DFT results

With ωB97M-V//ωB97X-D3(BJ), we obtain for the gas-phase dissociative electron attachment e⁻ + SbMe2(NHtBu) → SbMe(NHtBu)⁻ + CH3 (remark: not checked against measurements) a thermochemical threshold energy at 0 K of 1.53 eV. With HSE06, we obtain for a K interstitial defect in zircon-type hafnium silicate (at the global minimum of its migration energy profile) (remark: not checked against measurements) a lowest principal value of the elastic dipole (positive if it expands the crystal) (charge +1, Fermi level at the valence band top) of 8.3 eV, a middle principal value of the elastic dipole (positive if it expands the crystal) (charge +1, Fermi level at the valence band top) of 25.6 eV and a highest principal value of the elastic dipole (positive if it expands the crystal) (charge +1, Fermi level at the valence band top) of 27.3 eV. Calculations on the band of the in-plane vibration of H bonded to three Ru (the higher in wavenumber of 2 such; one mode per cell) at the reacting site after the step Pt(MeCp)Me3 → C9H15Pt* + H* (Pt(MeCp)Me3 dissociates at a C-H bond of the ring's methyl) on p(2×2)-O on Ru(0001) at a quarter monolayer in hcp hollows (slab model with a cell area of 1.0 nm²) with PBEsol (remark: not checked against measurements; the product may have lower forms) yield an infrared intensity (per cell, field normal to the surface) of 0.8 km/mol. Calculations on the Al2O3 analogue of monolayer α-In2Se3 (in a form with sixfold metals and the middle anion centred (AbCaB), on its own relaxed lattice) with PBEsol (remark: not checked against measurements) yield an energy relative to the polar form of -112.96 meV per 5-atom cell. With RPBE ΔSCF on r²SCAN+rVV10 geometries, we obtain for a Cl atom (bonded to Si) of intact adsorbed SiCl4 on adsorbate-free cubic-phase TaN(100) with structural distortion (adsorption density 0.65 nm⁻²) (remark: its lab check passed, but had no case like this; the thin slab distorts; the surface is metastable, as it has a lower form; partly dissociated, with a bond stretched by over 18%; the slab is probably too thin, so it may be 0.4 eV off; at best metastable, as a reacted form is lower) a core-level Cl 2p3/2 binding energy (from the Fermi level, calibrated to one measured line) of 199.72 eV. Calculations on an O atom (bonded to 2 In and 1 Ga; 2.93 Å from the defect) at interstitial H (charge -1; as H on metal; nearest metals In at 1.9 Å, In at 2.3 Å, Ga at 3.0 Å, Ga at 3.1 Å and In at 3.2 Å) in amorphous In-Ga oxide (In:Ga = 2:1) with r²SCAN (remark: not checked against measurements; a learned potential made the glass; usually not the lowest form at this charge; without the cell's charged background, about 0.2 eV higher per unit of positive charge; with the core hole its sign may differ) yield an initial-state O 1s binding-energy shift (relative to its element's mean in the defect-free film) of 0.32 eV and an initial-state O 1s binding-energy shift (relative to the same atom without the defect) of 0.00 eV. With r²SCAN, we obtain for Mg/Zr co-substituted Al0.75Sc0.25N in the layered hexagonal phase, kept flat, with cation-site fractions of 8.33% and 8.33%, respectively (zero external stress, random alloy modelled by one Al28Sc12Zr4Mg4N48 SQS) (remark: not checked against measurements) an energy relative to the wurtzite phase of 61.1 meV per formula unit. Calculations on the removal of one surface atom as SrBr2(g) on tetragonal SrTiO3(001) in a reconstructed, hydroxylated SrO-terminated form with OH shared between two Sr and lattice OH, after Br substitution of 6.6 OH nm⁻² (in-plane supercell area: 1.21 nm2) with HSE06//r²SCAN+rVV10 (remark: not checked against measurements; a rebuilt layer, which a real surface needn't reach; an upper bound) yield a removal energy (at the easiest site found, with any ligands taken from the surface) of 2.46 eV. With HSE06 on r²SCAN geometries, we obtain for an O atom (bonded to 2 In and 1 Ga; 2.86 Å from the defect) at an O vacancy holding one H (charge +1; as H on metal; the missing O was bonded to 4 In; nearest metals In at 2.0 Å, In at 2.2 Å, In at 2.2 Å, In at 2.3 Å and Ga at 3.3 Å) in amorphous oxide with a metal composition of In:Ga:Zn = 3:2:1 (remark: such values missed their lab check; a learned potential made the glass) a quadrupole coupling C_Q of ¹⁷O of 5.45 MHz. With ωB97M-V//ωB97X-D3(BJ), we obtain for the gas-phase dissociation SbH2(NHtBu)⁻ → SbH(NHtBu) + H⁻ (remark: not checked against measurements; the ion is at best metastable) a dissociation energy at 0 K of 1.57 eV. With r²SCAN ΔSCF on r²SCAN+rVV10 geometries, we obtain for a Cl atom (in Cl3Ti; bonded to Ti; one of 3 alike) of the adsorbed product of the step S-H* + TiCl4 → S-TiCl3* + HCl on sphalerite-type ZnS(110) with one H2S for each top-layer Zn, one third of them dissociated into SH and H (adsorption density 0.82 nm⁻²) (remark: not checked against measurements; the surface is metastable, as it has a lower form; the product may have lower forms) a core-level Cl 2p3/2 binding-energy shift (relative to Cl bonded to Ti in gaseous TiCl4) of -2.13 eV, an initial-state part of the Cl 2p3/2 shift (relative to Cl bonded to Ti in gaseous TiCl4) of -0.83 eV and a final-state (screening) part of the Cl 2p3/2 shift (relative to Cl bonded to Ti in gaseous TiCl4) of -1.30 eV. Calculations on F on O's site in amorphous In-Ga-Zn oxide (In:Ga:Zn = 2:1:3) (at an O site originally bonded to Ga at 1.78 Å, Zn at 1.88 Å, Zn at 1.97 Å) with r²SCAN (remark: a learned potential made the glass; not checked against measurements; one site in one model) yield a Fermi level, counted upwards from the conduction band minimum, at which the ion takes two electrons and parts into a neutral O vacancy and a distant ion (charge +1) of 0.75 eV. Calculations on an In atom (bonded to 5 O; 3.89 Å from the defect) at an O vacancy (charge 0; the missing O was bonded to 2 In and 1 Ga; nearest metals In at 1.5 Å, In at 2.0 Å, Ga at 2.1 Å, Ga at 3.2 Å and Zn at 3.4 Å) in amorphous oxide with a metal composition of In:Ga:Zn = 2:1:2 with r²SCAN (remark: such values missed their lab check, which had only other elements; a learned potential made the glass) yield a quadrupole coupling C_Q of ¹¹⁵In of -196 MHz and a field-gradient asymmetry η of 0.76. With HSE06-D3(BJ)//r²SCAN+rVV10, we obtain for the etch step *Al + *NH2 + HBr(g) → *Al-Br + NH3(g) (HBr turning NH2 into NH3; once the site has reacted with 1 HBr) on (10-10) face of AlN with one F adsorbed on each topmost Al site and one H on each topmost N site (lateral cell size: 0.93 nm²) (remark: not checked against measurements; includes a rearrangement after desorption; includes the relief of any strain from the step before; the reference surface relaxed to a lower form) a desorption energy of the gaseous product of -2.04 eV. Calculations on the reaction CH2CHCH* + O* → CH2CCH* + OH* on Rh(100) with r²SCAN+rVV10//rev-vdW-DF2 (remark: the same calculation in rev-vdW-DF2 missed its lab check) yield an activation barrier from the separately adsorbed reactants of 1.34 eV. Calculations on Ni-vacancy diffusion along the (101) twin boundary in MnP-type NiSi with r²SCAN (remark: not checked against measurements) yield a segregation energy from the same defect in bulk NiSi (negative if bound) of -0.26 eV. With optB88-vdW//rev-vdW-DF2, we obtain for the reaction Ir(MeCp)(chd)* + O* → Ir(cyclo[C(CH2)CHCHCHCH])(chd)* + OH* on Ir(100) (chd: 1,3-cyclohexadiene) (remark: this method puts whole depositions too far uphill; an adsorbate's ring lies on the surface, and has nearly left its metal) a reaction energy (each species adsorbed separately) of -1.33 eV. With HISS, we obtain for S on Si's site next to interstitial O in diamond cubic Si (Fd-3m) (net spin 0 μB at charge +2 and 1 μB at charge +1) (remark: such values missed their lab check) an emission width at 0 K (electron capture at charge +2) of 0.05 eV and an emission width at 0 K (hole capture at charge +1) of 0.13 eV. With HSE06, we obtain for Ca on Ga's site next to S on N's site in wurtzite GaN (P63mc) (charge +1, spin 1/2, about Cs symmetry, nucleus: Ga with 4 N at 1.90 to 2.02 Å, 2.02 Å from the atom with the most spin) a quadrupole coupling eQVzz/h of ⁶⁹Ga of 33.4 MHz, a field-gradient asymmetry η of 0.66, a net spin on the atom (in its Voronoi cell) of -0.005 electrons, a net s spin on the atom (in its PAW sphere) of -0.004 electrons, a net p spin on the atom (in its PAW sphere) of -0.010 electrons and a net d spin on the atom (in its PAW sphere) of 0.007 electrons. Calculations on Ge(100)-(2×1):H,OH (one OH and one H per dimer, every OH on the same side of the row) after substituting Cl for 1.6 OH per nm² (in-plane supercell area: 1.28 nm2) with RPBE//r²SCAN+rVV10 (remark: r2SCAN+rVV10 missed its lab check on level shifts) yield a shift of the vacuum level from the unmodified surface (against the potential deep in the slab) of 0.57 eV. Calculations on an In atom (bonded to 4 O; to 5 O without the defect; 2.55 Å from the defect) at an O vacancy (charge +2; the missing O was bonded to 4 In; nearest metals In at 2.1 Å, In at 2.2 Å, In at 2.5 Å, In at 2.6 Å and Zn at 3.4 Å) in amorphous oxide with a metal composition of In:Ga:Zn = 10:1:1 with r²SCAN (remark: such values missed their lab check, which had only other elements; a learned potential made the glass) yield a quadrupole coupling C_Q of ¹¹⁵In of 138 MHz and a field-gradient asymmetry η of 0.82. Calculations on the ligand transfer F* + HCl → Cl* + HF, which hands Cl to a top Hf atom (originally bonded to 6 F) on HfF4(-111) (1.78 nm² cell) with transition-state theory on ωB97M-V//r²SCAN+rVV10 (remark: r2SCAN+rVV10 missed its lab check on barriers; the barrier may be largely the molecule's release from another site; the products lie above the transition state) yield a log10 of the rate of crossing the barrier in s⁻¹ (from the gas at 1 Torr, per free site, 150 °C) of 1.6, a log10 of the rate of crossing the barrier in s⁻¹ (from the gas at 1 Torr, per free site, 250 °C) of 1.8, a log10 of the rate of crossing the barrier in s⁻¹ (from the gas at 1 Torr, per free site, 350 °C) of 1.9, a log10 of the rate constant of crossing the barrier in s⁻¹ (from the adsorbed state, 150 °C) of 7.2, a log10 of the rate constant of crossing the barrier in s⁻¹ (from the adsorbed state, 250 °C) of 8.3 and a log10 of the rate constant of crossing the barrier in s⁻¹ (from the adsorbed state, 350 °C) of 9.0. Calculations on F on O's site next to Ti on Hf's site in HfZrO4 (Pc) (polar orthorhombic phase, Hf and Zr in alternate (001) planes, charge 0, spin 1/2, on the O site with 2 Hf and 1 Zr at a mean 2.11 Å, about C1 symmetry, nucleus: F with 1 Ti at 2.15 Å, 1 Hf at 2.27 Å and 1 Zr at 2.29 Å, part of the defect, 2.15 Å from the atom with the most spin) with PBEsol on HSE06 geometries yield a net spin on the atom (in its Voronoi cell) of 0.016 electrons. With rev-vdW-DF2, we obtain for the band of the Si-N stretch of NH2 bonded to Si (mixed with the bend of NH bonded to two Si; motion of the slab's own bonds; 2 modes per cell) at the reacting site after the step N-HfCl3* + NH3 → N-HfCl2(NH2)* + HCl (earlier: HfCl4 binds at N-H and loses Cl as HCl) on β-Si3N4(0001) with 6.0 NH2 and 6.0 NH per nm² (1.5 nm² cell) (remark: such values missed their lab check in r2SCAN+rVV10; the product may have lower forms) a harmonic wavenumber (intensity-weighted mean) of 812 cm-1.